First-principles data

Task: estimate the DFT (PBEsol) result for the (100) face of V₃W₂Mo₃ (Immm) (4.6 Å slab).
Answer: surface energy 3.7 J/m2

Task: estimate the DFT (PBEsol) result for Y6GaSn2 (P-62m) (remark: without LO-TO splitting).
Answer: top optical phonon 182 cm-1

Q: What does PBEsol+SOC give for a (001) film of Fe2Pd6Ag (about 8 Å thick (on the ordered crystal's own axes), with Ni for the outermost Fe)?
A: The density of states within about 0.2 eV of the Fermi level is 1.496 states/eV per atom, the largest spin moment on one atom is 0.987 μB and the largest orbital moment on one atom, in size is 0.144 μB.

Task: estimate the rVV10 result for an ultrathin sheet of Ti₂TeSe₆ (C2/m) (number of layers: 2).
Answer: electron affinity 5.4 eV

Task: estimate the r2SCAN+SOC result for the (100) face of HfNi₇As₂ (I4/mmm) (5.6 Å slab) (remark: doubtful: it includes the strain energy of another functional's geometry).
Answer: surface energy 1.8 J/m2

Q: What does HSE06 hybrid DFT give for the (101) surface of Y2ScCu3 (P4/mmm) (15.9 Å film) (remark: doubtful: it includes the strain energy of another functional's geometry)?
A: The surface energy is 1.5 J/m2.

Q: What does r2SCAN meta-GGA give for V_In⁰ (next to 3 Ag, 3 Au, 3 In and 2 Ni) in NiAuAgIn₂ (P3m1) (30-atom supercell)?
A: The mean outward shift of the defect site's first shell of neighbours is -0.061 Å and the largest shift of a host atom is 0.247 Å.

Q: What does PET-OMat-S (machine-learned potential) give for Mg6Te5Se (C2/m)?
A: The shear modulus (Hill average) is 32.55 GPa, the Young's modulus (Hill average) is 79.92 GPa, the highest zone-centre vibration of the computed cell is 282.5 cm⁻¹, the energy of mixing from MgSe and MgTe in the Fm-3m structure is 13.56 meV/atom, the Poisson's ratio (Hill average) is 0.228 and the longitudinal speed of sound in a polycrystal is 4.458 km/s.